formula  system  functional  remark  ¹⁷O quadrupole coupling constant (C_Q) [MHz]
amorphous InGaZnO4 with a low mass density of 5.24 g cm⁻³  O atom (bonded to 2 In and 2 Zn at 1.98 to 2.19 Å), defect-free, melt-quenched sample 5  r2SCAN with semicore states  such values missed their lab check; a learned potential made the glass  2.36